compound	space group	system	method	remark	result
Ni₂Pt₃Co(010) surface	Cmmm	11.4-Å-thick slab	PET-OMat-S (machine-learned potential)	-	surface energy 2.18 J/m2
PdRh₈	I4/mmm	-	rVV10	-	calculated VBM–CBM gap 0.00 eV
HgCs₂ClBr₃(100) surface	Immm	13.6-Å-thick slab	HISS+SOC	-	calculated lowest direct band-gap energy E_dir 3.118 eV
TiZr₂Se₆	P-3m1	neutral V_Se (site 3 of 3), 36-site supercell, all Δμ = 0 relative to the elemental phases	PET-OMat-S+D3(BJ) (machine-learned potential)	-	formation energy E_f 3.36 eV
Cs2PdS2	Cmc21	Pt substituting for Pd, 16.7% Pt	r2SCAN+SOC	-	calculated width of the largest electronic gap close to EF 1.194 eV; calculated electronic gap between occupied and empty levels 1.194 eV
CoRhP	P4/nmm	-	DFT-PBEsol	-	DOS within ~0.2 eV of EF 0.776 states/eV per atom
Zr3Ge2SiN8	Imm2	neutral Si interstitial, 28-atom cell, from the pure elements	DFT-PBEsol	doubtful: the cells may differ in a second way, such as a distortion that only some of them made, so their differences needn't come from the stated change	formation energy E_f -1.08 eV
In₆TeS₂Se₃	Cm	nanosheet, layer number N = 1	rVV10	-	hole conductivity effective mass (directional harmonic mean) 0.306 m₀